First-principles data

gaseous ZrCl3(SMe) by PBE0-D3(BJ) => shortest center-to-ligand Zr-Cl distance 2.319 Å, longest Zr–Cl coordination distance at the Zr center 2.336 Å, d(Zr-S), centre to ligand 2.380 Å, IAO atomic charge at the Zr center 1.19 e, net Bader charge on the Zr center 2.29 e